Simulation summary

r2SCAN predicts that MgMnCu4Al2 in P4/mmm, No. 123 (remark: not the ground state) has an atomic volume of 13.4 A^3/atom.
r2SCAN gives Ba3IrO6 in Fm-3m, No. 225 an atomic volume of 17.1 A^3/atom.
HSE06 gives Ta2VSnSe8 in P3m1, No. 156 (-2% uniaxial strain parallel to [11-20]) a highest spin moment of any atom of 1.741 μ_B.
LDA predicts that CsLaS2 in P63/mmc, No. 194 has a calculated lowest direct band-gap energy E_dir of 2.485 eV.